Formula & Symmetry & Method & Result \\
\hline
SrIrGa & C2/m & r²SCAN & colour parameter L* 73; CIELAB a* -1; CIE b* -2; chroma (C*$_{ab}$) 3 \\
NaHg2TcO4 & I-4m2 & r2SCAN+rVV10 & formation energy -1.22 eV/atom \\
Sr$_2$Au$_3$Ga$_4$Ge & P$\bar{4}$m2 & r²SCAN & calculated bandgap 0.00 eV \\
NbNiIrGa & I-4m2 & r²SCAN & site-resolved magnetic moment (Nb) 0.17 μB; site-resolved magnetic moment (Ni) 0.64 μB; site-resolved magnetic moment (Ir) 0.14 μB \\
KCe$_2$Br$_6$ & C2/m & r2SCAN+U & volume per atom 40.5 Å³/atom \\
Tl$_3$TiSb$_3$S$_8$ & R$\bar{3}$m & r2SCAN+rVV10 & energy offset between the first and second valence bands 0.02 eV \\
Y$_2$ZrAlN & P4/mmm & r²SCAN & volume per atom 20.2 Å³/atom \\
BaLa2MnS5 & I4/mcm & r²SCAN & average partial charge on barium by Bader partitioning 1.54 e; average partial charge on lanthanum by Bader partitioning 1.91 e; average partial charge on manganese by Bader partitioning 1.17 e; average partial charge on sulfur by Bader partitioning -1.30 e \\